Within r2SCAN, monoclinic InMg$_6$Ba$_2$ (C2/m, no. 12) is found to have a unit-cell parameter a of 10.72 angstrom, a cell length b of 6.919 angstrom, a lattice parameter c of 7.429 angstrom, a mass per unit volume of 3.249 g/cm³, an average nearest-neighbor distance ⟨d$_{NN}$⟩ of 3.097 angstrom and a cell angle beta (conventional cell) of 96.77 °.
Within r2SCAN, a zinc dopant on an indium site in tetragonal In$_2$CdSe$_4$ (I4$_1$/amd, no. 141) (1 out of 8) is found to have a substitution energy of 1.4 eV.
Pd3Au3Ag3InSn5 (R3) was studied in HISS, where its atomic volume equals 20 A^3/atom.
Within r2SCAN+rVV10, the triclinic CrSr$_2$N$_3$ (001) surface (P$\bar{1}$, no. 2) (film 18.1 angstroms in thickness) is found to have a valence band maximum below the vacuum level of 3.3 eV.
Ca2NF (Fd-3m) was studied in PBEsol+D3(BJ), where its conduction-band effective mass equals 0.40 m0.
Within r2SCAN, a silicon dopant on an aluminum site (next to 6 Al, 2 Cu and 6 Ru) in monoclinic Al$_6$CuRu$_5$ (C2/m, no. 12) (1 out of 12) is found to have a unit-cell parameter a of 7.340 angstrom, a cell length b of 12.46 angstrom, a lattice parameter c of 4.189 angstrom, an average of the 14 shortest interatomic distances from the doping site of 2.732 angstrom and a volume change per atom of -0.640 %.
Within PBEsol, neutral niobium on the palladium site (site 3 of 4) in tetragonal Pd$_9$Nb$_2$Y (P4/mmm, no. 123) (24-atom supercell, referenced to the pure elements) is found to have a ΔE$_f$ of 0.0 eV.
the tetragonal InZrSc$_2$ (100) surface (I4/mmm, no. 139) (film 6.6 angstroms in thickness) was studied in PBEsol, where its average DOS within approximately ±0.2 eV of the Fermi level equals 1.806 states/eV per atom.
Within HSE06, the monoclinic CdCu$_2$SiSSe$_3$ (010) surface (Cm, no. 8) (film 4.0 angstroms in thickness) is found to have a calculated energy gap of 2.7 eV.
Within GW (G₀W₀@r2SCAN), Al2PSb (Cm) is found to have a calculated maximum bandgap in the neighbourhood of the Fermi energy of 1.501 eV and a calculated HOMO-LUMO energy gap ΔE$_{HL}$ of 1.501 eV.
The (100) surface of Fe2PtNi (I-4m2) (3.7 Å film) was studied in PBEsol+DMFT, where its calculated energy gap equals 0.0 eV.
Within HSEsol, a (001) film of Cu$_4$Pt (about 7 Å thick, with iron in place of the outermost copper) is found to have a calculated energy gap of 0.0 eV.
Li2BeSi (Imm2) was studied in HSEsol, where its calculated energy gap equals 0.7 eV.
Within r2SCAN, a neutral oxygen vacancy defect (site 3 of 4) in monoclinic RhLa$_4$O$_7$ (C2/m, no. 12) (36-site supercell) is found to have an average outward relaxation of the first-neighbor shell around the defect of 0.211 angstrom and a largest displacement of a host atom of 0.405 angstrom.
the orthorhombic CuCo$_6$Ti$_5$ (001) surface (Immm, no. 71) (film 6.0 angstroms in thickness) was studied in PBEsol, where its average DOS within approximately ±0.2 eV of the Fermi level equals 1.046 states/eV per atom.
hexagonal BiSbSi$_3$S$_9$ (P6$_3$, no. 173) was studied in PET-MAD-S 1.6 (machine-learned potential), where its isotropic shear modulus μ (Hill approximation) equals 12.35 GPa, its aggregate Young's modulus Y (VRH) equals 30.69 GPa, its largest normal-mode wavenumber at the simulation cell's Brillouin-zone center equals 564.2 cm⁻¹, its ν$_H$ equals 0.243, its longitudinal wave velocity of the polycrystalline aggregate equals 3.422 km s⁻¹ and its transverse acoustic velocity v$_T$ in polycrystalline form equals 1.994 km s⁻¹.
cubic Rh$_6$Mn$_2$B (Fm$\bar{3}$m, no. 225) was studied in r2SCAN, where its average DOS within approximately ±0.2 eV of the Fermi level equals 0.955 states/eV per atom, its degree of spin polarisation around E$_F$ equals 31.66 % and its largest local magnetic moment (spin contribution) equals 4.149 Bohr magnetons.
Within rMS-RPBEl, a selenium dopant on a sulfur site (site 4 of 10) in trigonal NbZr$_2$Hf$_2$S$_{10}$ (P3m1, no. 156) (1 out of 30) is found to have an average DOS within approximately ±0.4 eV of the Fermi level of 0.205 states/eV per atom.
A (11-20) film of SrIn2SnO6 (about 11 Å thick (on the ordered crystal's own axes), with Se for the outermost O) was studied in PBEsol, where its average nearest-neighbor distance ⟨d$_{NN}$⟩ equals 2.167 angstrom, its vertical height h between the lowest and highest atoms equals 12.10 angstrom and its first-neighbor distance from a substitutional site to the film's host atoms equals 2.533 angstrom.
The (010) surface of InAl2Sb3 (Imm2) (13.3 Å film) was studied in TPSS (remark: doubtful: it includes the strain energy of another functional's geometry), where its specific surface energy equals 0.5 J m-2.
A tantalum dopant on a hafnium site in monoclinic ordered Hf$_{0.5}$Ti$_{0.5}$Te$_2$ (P2/m, no. 10) (1 out of 4) was studied in r2SCAN+rVV10, where its substitution energy equals 1.8 eV.
Within r2SCAN, a silicon dopant on a platinum site in Cr3Si-type PtNb$_3$ (1 out of 8) is found to have a substitution energy of -0.4 eV.
A sheet of trigonal PtSSe (P$\bar{3}$m1, no. 164) (1L nanosheet) was studied in r2SCAN+rVV10 (remark: doubtful), where its E$_{vac}$ − E$_{CBM}$ equals 4.2 eV.
Within HSE06, a gallium dopant on an indium site in cubic InAgZr$_6$ (Pm$\bar{3}$, no. 200) (1 out of 4) is found to have a substitution energy of -0.3 eV.